| compound | symmetry | case | theory | remark | result |
|---|---|---|---|---|---|
| BaSrAg2Te2F2 | P4mm | Cl substituting for F, 1 in 8 | BEEF-vdW | doubtful: it includes the strain energy of another functional's geometry | ΔE$_{sub}$ 2.54 eV |
| monoclinic Pt$_2$TaSe$_5$Te | Cm, no. 8 | - | PBEsol | - | N(E) within ~0.4 eV of E$_F$ 0.333 states/eV per atom |
| tetragonal NbNaKOF$_5$ | P4/nmm, no. 129 | - | PBEsol+DMFT | - | largest persistent d-electron local moment in the paramagnet 0.055 Bohr magnetons; max. instantaneous d moment 1.272 Bohr magnetons |
| trigonal Nb$_4$TaZrN$_6$ | P3m1, no. 156 | neutral Ta$_\text{Zr}$ center, 48-site supercell, all Δμ = 0 relative to the elemental phases | PET-OMat-S (machine-learned potential) | - | E$_f$ 1.27 eV |
| CmAs | Fm-3m | (001) surface, 11.6 Å film | PBEsol | - | N(E) within ~0.2 eV of E$_F$ 0.176 states/eV per atom; maximum site-projected spin moment 6.663 Bohr magnetons |
| Ga5PAs4 | Imm2 | (100) surface, 6.0 Å film | LDA | - | IP 5.32 eV |
| orthorhombic PdRhLa$_2$Ge$_4$(110) surface | Amm2, no. 38 | 6.2 Å thick film | HISS | doubtful: it includes the strain energy of another functional's geometry | surface energy γ 1.15 J m⁻² |
| tetragonal AlZn$_2$SrSi(100) surface | I4mm, no. 107 | 8.5 Å thick film | HSE12s | - | theoretical VBM–CBM gap 0.00 eV |
| tetragonal Ga$_2$PdSc$_3$(101) surface | P4/mmm, no. 123 | 12.6 Å thick film | HSE06 | - | N(E) within ~0.2 eV of E$_F$ 0.432 states/eV per atom |
| triclinic WNb$_6$C$_2$N$_5$ | P1, no. 1 | - | r2SCAN | - | N(E) within ~0.4 eV of E$_F$ 0.298 states/eV per atom |
| ordered Zr$_{0.5}$Ti$_{0.5}$I$_2$ | - | neutral V$_\text{I}$ center (site 2 of 4) in a sheet, 36-site supercell, all Δμ = 0 relative to the elemental phases | r2SCAN | - | E$_f$ 2.60 eV |
| orthorhombic CuPt$_3$Ca$_2$As$_4$ | C222, no. 21 | Pb$_\text{As}$ center (site 2 of 3), 1 of 12 replaced | HSE06 | - | ΔE$_{sub}$ 1.06 eV |
| trigonal Pb$_6$STe$_5$ | P$\bar{3}$m1, no. 164 | - | PBEsol | - | ΔH$_f$ -0.39 eV per atom |
| tetragonal CdNa$_2$SiSe$_4$ | I$\bar{4}$2m, no. 121 | - | DSH | - | theoretical widest DOS gap near the Fermi level E$_F$ 3.304 eV; theoretical E$_{gap}$ (HOMO-LUMO) 3.304 eV |
| monoclinic Mo$_3$W$_4$ | C2/m, no. 12 | - | PBEsol | - | N(E) within ~0.2 eV of E$_F$ 0.525 states/eV per atom; arithmetic mean of the Voigt and Reuss shear moduli 145.1 GPa; polycrystalline Young's modulus (Hill) 375.8 GPa; polycrystalline Poisson's ratio ν (Hill average) 0.295; v$_L$ (polycrystal) 5.649 km s⁻¹; transverse sound velocity v$_t$ of the polycrystalline aggregate 3.048 km s⁻¹ |
| tetragonal GaZn$_2$AgO$_4$ | I$\bar{4}$2m, no. 121 | Mg$_\text{Ag}$ center, 1 of 4 replaced | r2SCAN | - | lattice parameter a 4.779 Å; c 8.730 Å; average distance from the dopant site to its 4 nearest neighbors 2.040 Å; relative change in mean atomic volume -0.883 % |